Computed values

VMnGa [I4mm], neutral V-on-Ga antisite, 27-atom cell; LDA; near-Fermi-level density of states (DOS, window half-width ≈ 0.4 eV) 0.786 states/eV per atom
La5Ag2Sn [I4/mcm, tetragonal], neutral Sn monovacancy (VSn), supercell of 32 atoms; HSEsol; near-Fermi-level density of states (DOS, window half-width ≈ 0.4 eV) 0.961 states/eV per atom
La4GeAsS2 [P2/m, monoclinic], neutral antisite As on the S sublattice (AsS) (site 1 of 2), supercell of 32 atoms; r²SCAN; near-Fermi-level density of states (DOS, window half-width ≈ 0.4 eV) 0.243 states/eV per atom
VTaNbC3 [P3m1], Hf substituting for V (site 1 of 2), 16.7% Hf; r2SCAN+SOC; near-Fermi-level density of states (DOS, window half-width ≈ 0.4 eV) 0.404 states/eV per atom
TaMoS2Se2 [P2/m, monoclinic]; HSE06+D3(BJ); near-Fermi-level density of states (DOS, window half-width ≈ 0.4 eV) 0.323 states/eV per atom
Ag4CuIn [P3m1], neutral In vacancy, 24-atom cell; GGA-PBEsol; near-Fermi-level density of states (DOS, window half-width ≈ 0.4 eV) 0.309 states/eV per atom
Ca4Pt8Al5GaSi2 [Cmm2, orthorhombic], two solute atoms far from each other; MS-B86bl; near-Fermi-level density of states (DOS, window half-width ≈ 0.4 eV) 0.451 states/eV per atom
Pt4Pd3Ni [C2/m, monoclinic], neutral Pd monovacancy (VPd) (next to 2 Ni, 2 Pd and 8 Pt), supercell of 32 atoms; r²SCAN; near-Fermi-level density of states (DOS, window half-width ≈ 0.4 eV) 1.169 states/eV per atom; spin polarisation near the Fermi level -17.88 %; M_tot per cell 10.38 μB; largest local magnetic moment (spin contribution) 1.235 μB
Ti3VAl2C2 [P-3m1, trigonal], B substituting for C (B_C) (site 2 of 3), doped with 8.33% boron; HSE; near-Fermi-level density of states (DOS, window half-width ≈ 0.4 eV) 0.309 states/eV per atom
Sr6RhPt [P-31c, trigonal]; r2SCAN+SOC; near-Fermi-level density of states (DOS, window half-width ≈ 0.4 eV) 0.601 states/eV per atom
TaW2SnS8, two-dimensional (2D) nanosheet; GGA-PBEsol; near-Fermi-level density of states (DOS, window half-width ≈ 0.4 eV) 0.301 states/eV per atom
YCuBC [P4/nmm, tetragonal], Co substituting for Cu (CoCu), sublattice concentration 1/8; GGA-PBEsol; near-Fermi-level density of states (DOS, window half-width ≈ 0.4 eV) 0.311 states/eV per atom
TiCr [P63/mmc, hexagonal], vanadium substituting for Cr, sublattice concentration 1/18; GGA-PBEsol; near-Fermi-level density of states (DOS, window half-width ≈ 0.4 eV) 1.269 states/eV per atom
Nb5Se4 [I4/m, tetragonal], Pt substituting for Nb (PtNb) (12-fold site), doped with 10% platinum; HISS; near-Fermi-level density of states (DOS, window half-width ≈ 0.4 eV) 0.352 states/eV per atom
yuanjiangite (AuSn), Y substituting for Sn (YSn), doped with 6.25% yttrium; revTPSS; near-Fermi-level density of states (DOS, window half-width ≈ 0.4 eV) 0.362 states/eV per atom
SrMgGaGe2 [I-4m2, tetragonal], neutral Ge monovacancy (VGe), supercell of 25 atoms; r²SCAN; near-Fermi-level density of states (DOS, window half-width ≈ 0.4 eV) 0.252 states/eV per atom
AgCu3Zn4 [P4/mmm, tetragonal]; GGA-PBEsol; near-Fermi-level density of states (DOS, window half-width ≈ 0.4 eV) 0.254 states/eV per atom
indium monobismuthide [P4/nmm, tetragonal], Te substituting for In (TeIn), sublattice concentration 1/16; r²SCAN; near-Fermi-level density of states (DOS, window half-width ≈ 0.4 eV) 0.300 states/eV per atom
tantalum diboride [P-3m1, trigonal], Ba substituting for Ta (BaTa), sublattice concentration 1/18; r²SCAN; near-Fermi-level density of states (DOS, window half-width ≈ 0.4 eV) 0.291 states/eV per atom
Y4CNSe2 [P2/m, monoclinic], S substituting for N (SN), sublattice concentration 1/4; GGA-PBEsol; near-Fermi-level density of states (DOS, window half-width ≈ 0.4 eV) 0.267 states/eV per atom
antiperovskite MgCo3C [Pm-3m, cubic]; r2SCAN+rVV10; near-Fermi-level density of states (DOS, window half-width ≈ 0.4 eV) 0.614 states/eV per atom; spin polarisation near the Fermi level 3.47 %; largest local magnetic moment (spin contribution) 0.758 μB
Sc3As2Te [I4/mmm, tetragonal], neutral As monovacancy (VAs), supercell of 30 atoms; BEEF-vdW; near-Fermi-level density of states (DOS, window half-width ≈ 0.4 eV) 0.464 states/eV per atom
Rh3Sn [I4/mmm, tetragonal]; GGA-PBEsol; near-Fermi-level density of states (DOS, window half-width ≈ 0.4 eV) 1.077 states/eV per atom
SrAgCuGe2 [I-4m2, tetragonal], neutral Sr monovacancy (VSr), supercell of 25 atoms; OFR2; near-Fermi-level density of states (DOS, window half-width ≈ 0.4 eV) 0.407 states/eV per atom